DFT results

| Crystal | Case | Theory | Remark | Combined formation (lowest) and long-range migration energy, E_f + E_b, in the +1 charge state [eV] |
|---|---|---|---|---|
| interstitial H in amorphous In-Ga-Mg oxide (In:Ga:Mg = 1:1:1) | mean over samples, Fermi level at the conduction band minimum, against ½H2 | DFT (r2SCAN) | a learned potential made the glass; the activation energy is too high, to judge by measurements on In-Ga-Zn oxides | 0.56 |
| interstitial H in amorphous In2O3 (in cells of 150 atoms) | 150-atom supercell, sample 2, E_F at the CBM, referenced to ½H2 | hybrid DFT (HSE06) | a learned potential made the glass; the activation energy is too high, to judge by measurements on In-Ga-Zn oxides | -0.40 |
| interstitial H in amorphous In-Si oxide (In:Si = 5:1) | 155-atom sample no. 5, Fermi level at the conduction band minimum, against ½H2 | DD-PBE0 | a learned potential made the glass; the activation energy is too high, to judge by measurements on In-Ga-Zn oxides | 0.48 |
| H interstitial in amorphous In-Ge-O (In:Ge = 5:1) | 155-atom supercell, sample 4, E_F at the CBM, referenced to ½H2 | hybrid DFT (HSE06) | a learned potential made the glass; the activation energy is too high, to judge by measurements on In-Ga-Zn oxides | -0.21 |
| H at an interstitial site in a-Ga2O3 | 180-atom supercell, sample 3, E_F at the CBM, referenced to ½H2 | DFT (r2SCAN) | a learned potential made the glass; the activation energy is too high, to judge by measurements | 0.65 |
| interstitial H in amorphous In-Ti oxide (In:Ti = 5:1) | 155-atom sample no. 3, Fermi level at the conduction band minimum, against ½H2 | DD-PBE0 | a learned potential made the glass; the activation energy is too high, to judge by measurements on In-Ga-Zn oxides | 0.59 |